Compound	Symmetry	System	Method	Volume [Å³ per atom]
ordered Zn0.25Cd0.75O2	R-3	-	r2SCAN+rVV10	11.6
BeZn4SeTe4	Imm2	+1% biaxial strain in the (100) plane	PET-OMat-S+D3(BJ) (machine-learned potential)	26.1